{"compound": "TaTi3Co12", "space_group": "Immm", "method": "PET-OMat-S (machine-learned potential)", "bulk modulus [GPa]": 182}
{"compound": "trirutile Ta2ZnO6", "method": "MACE-MPA-0+D3(BJ) (machine-learned potential)", "bulk modulus [GPa]": 190}